Simulation summary

vdW-DF-C09 run on InGaAsBi (space group Cm, monoclinic), same cell size and shape as InGaAsSb (remark: doubtful) finished: density of states within about 0.2 eV of the Fermi level = 0.047 states/eV per atom
r²SCAN run on AgSn2 (space group P6/mmm), at 4 GPa finished: density of states within about 0.2 eV of the Fermi level = 0.344 states/eV per atom